Computed values

Within DFT (PBEsol), LiCuAlGaSe4 (space group C2) is found to have a cell parameter a of 7.817 Å, a unit-cell parameter b of 11.57 Å, a cell length c of 5.529 Å, a mass density of 4.535 g/cc and a ⟨d_NN⟩ of 2.414 Å.